{"formula": "ScCo2Zr", "sg": "Fm-3m", "xc": "HSE", "formation energy [eV per atom]": -0.53}
{"formula": "Hg4BeS4Te", "sg": "Imm2", "xc": "HSE", "formation energy [eV per atom]": -0.33}
{"formula": "ZrSe2Br2", "sg": "C2/m", "xc": "MACE-MPA-0+D3(BJ) (machine-learned potential)", "formation energy [eV per atom]": -1.30}
{"formula": "TaTiHf4Si4", "sg": "P4/m", "xc": "PET-OMat-S (machine-learned potential)", "formation energy [eV per atom]": -0.80}
{"formula": "chalcopyrite MgGeP2", "xc": "vdW-DF", "formation energy [eV per atom]": -0.37}
{"formula": "Mg2AuZn3", "sg": "R-3m", "xc": "AM05", "formation energy [eV per atom]": -0.27}
{"formula": "Mg4NbS3O2", "sg": "Cm", "xc": "GGA-PBEsol", "formation energy [eV per atom]": -1.51}
{"formula": "HfMoPt4", "sg": "Pmmm", "xc": "vdW-DF-cx", "formation energy [eV per atom]": -0.69}
{"formula": "SrScAl2", "sg": "Amm2", "xc": "WC", "remark": "doubtful: it includes the strain energy of another functional's geometry", "formation energy [eV per atom]": -0.17}
{"formula": "AuGa", "sg": "Pnma", "xc": "HSE", "remark": "doubtful: it relaxed to a cell whose proportions differ from the given one's by over 8%", "formation energy [eV per atom]": -0.23}
{"formula": "TiTa2NbC4", "sg": "Pmm2", "xc": "HSE", "formation energy [eV per atom]": -0.83}
{"formula": "LiMgHgSb", "sg": "F-43m", "xc": "WC", "formation energy [eV per atom]": -0.52}
{"formula": "Mo4IrPt3", "sg": "Amm2", "xc": "OFR2", "formation energy [eV per atom]": -0.36}
{"formula": "Ta3NbCr8", "sg": "P-4m2", "xc": "AM05", "remark": "doubtful: it includes the strain energy of another functional's geometry", "formation energy [eV per atom]": -0.10}
{"formula": "CdHg2Zn2Se5", "sg": "I-4m2", "xc": "r²SCAN+SOC", "formation energy [eV per atom]": -0.58}
{"formula": "Rb2PdAuF6", "sg": "Fm-3m", "xc": "r²SCAN", "formation energy [eV per atom]": -1.95}
{"formula": "CaZnHf2O6", "sg": "Imm2", "xc": "r²SCAN+D3(BJ)-ATM", "remark": "doubtful: it includes the strain energy of another functional's geometry", "formation energy [eV per atom]": -3.22}
{"formula": "PdPtAgGa", "sg": "I4/mmm", "xc": "N12", "formation energy [eV per atom]": -0.50}
{"formula": "ordered Na0.5K0.5F", "sg": "R-3m", "xc": "HSE", "formation energy [eV per atom]": -2.78}
{"formula": "Hf3WC4", "sg": "Pm-3m", "xc": "DFT-LDA", "formation energy [eV per atom]": -0.79}
{"formula": "FePb3SeTe3", "sg": "R3m", "xc": "AM05", "remark": "not the ground state; doubtful: it includes the strain energy of another functional's geometry", "formation energy [eV per atom]": -0.16}
{"formula": "Ba2ErPO6", "sg": "Fm-3m", "xc": "r²SCAN", "remark": "doubtful: the cells may be in different spin or electronic states, so their differences needn't come from the stated change", "formation energy [eV per atom]": -2.96}
{"formula": "Ta5Pd2", "sg": "I4/mmm", "xc": "MACE-MPA-0 (machine-learned potential)", "formation energy [eV per atom]": -0.24}
{"formula": "VMo2AlC2", "sg": "P6_3/mmc", "xc": "r²SCAN-L", "remark": "doubtful: it includes the strain energy of another functional's geometry", "formation energy [eV per atom]": -0.34}
{"formula": "Zr2Ta2Pt", "sg": "I4/mmm", "xc": "PET-OMAD-S (machine-learned potential)", "formation energy [eV per atom]": -0.42}
{"formula": "MoGeSi", "sg": "C2/c", "xc": "PET-OMat-S (machine-learned potential)", "formation energy [eV per atom]": -0.21}
{"formula": "InAu2Bi", "sg": "Pm", "xc": "MACE-MPA-0 (machine-learned potential)", "remark": "doubtful: it relaxed to a cell whose proportions differ from the given one's by over 8%", "formation energy [eV per atom]": -0.13}
{"formula": "LaMn2AlGaB", "sg": "P4mm", "xc": "SevenNet-0 (machine-learned potential)", "formation energy [eV per atom]": -0.46}
{"formula": "BaMg3", "sg": "Pmmm", "xc": "r²SCAN", "formation energy [eV per atom]": 0.02}
{"formula": "ordered Hf0.5Ti0.5Ge", "sg": "P2/m", "xc": "optB88-vdW", "formation energy [eV per atom]": -0.45}
{"formula": "CdAl4Sb4Te", "sg": "R3m", "xc": "PET-OMAD-S (machine-learned potential)", "formation energy [eV per atom]": -0.16}
{"formula": "K2CaH3F", "sg": "Immm", "xc": "r²SCAN", "formation energy [eV per atom]": -1.19}